DFT results

- Rb3TlCl6 [P21/c, #14]: hybrid DFT (HSE06) computed Eg 3.6 eV
- C16H18RuS2 [P-1, #2]: r²SCAN+rVV10 computed Eg 2.0 eV
- CuIrF6 [C2/c]: r²SCAN+U computed Eg 0.6 eV
- C16H14CdN2O6 [C2/c]: hybrid DFT (HSE06) computed Eg 3.7 eV
- V2Ru3As2 [R3m, #160]: hybrid DFT (HSE06) computed Eg 0.3 eV
- K2NpSnS4 [P2/m, #10]: hybrid DFT (HSE06) computed Eg 1.3 eV
- Ti3BBi [P63/mmc, #194]: DFT (r2SCAN) computed Eg 0.0 eV
- C14H16O3S [P-1, #2]: hybrid DFT (HSE06) computed Eg 4.4 eV
- Y5Bi4Se [I4/m, #87]: r²SCAN+rVV10 computed Eg 0.0 eV
- FrTiBr3 [C2/m, #12]: hybrid DFT (HSE06) computed Eg 2.3 eV
- MgTe [P42/mnm]: hybrid DFT (HSE06) computed Eg 3.3 eV [expt.: MgTe (phase not stated): band gap = 3.5 eV (approximate value)]
- Cs4Ge(P2S6)2 [C2/c, #15]: hybrid DFT (HSE06) computed Eg 3.2 eV [expt.: Cs4Ge(P2S6)2 (monoclinic): band gap = 3.1 eV]
- C14H18Cl2CrN2 [P-1, #2]: r²SCAN+rVV10 computed Eg 2.3 eV
- PbPdIrO6 [P-31c, #163]: hybrid DFT (HSE06) computed Eg 0.6 eV
- Y8Ag2In [C2/m, #12]: DFT (r2SCAN) computed Eg 0.0 eV
- Ba3PtBi3 [C2/m, #12]: hybrid DFT (HSE06) computed Eg 0.0 eV
- FrCr(SeO4)2 [R-3, #148]: hybrid DFT (HSE06) computed Eg 4.8 eV
- Rb3AgCd2F9 [P-3m1, #164]: hybrid DFT (HSE06) computed Eg 1.1 eV
- RbNaSc2Cl8 [R-3, #148]: hybrid DFT (HSE06) computed Eg 6.1 eV
- C14H13NO5 [P-1, #2]: hybrid DFT (HSE06) computed Eg 3.6 eV
- LaC2AtO6 [C2/c, #15]: hybrid DFT (HSE06) computed Eg 3.9 eV
- La2CrO5 [Pnma, #62]: hybrid DFT (HSE06) computed Eg 3.2 eV
- C11H18BNO5 [P21, #4]: hybrid DFT (HSE06) computed Eg 5.0 eV
- HfTiN [P3m1]: hybrid DFT (HSE06) computed Eg 0.0 eV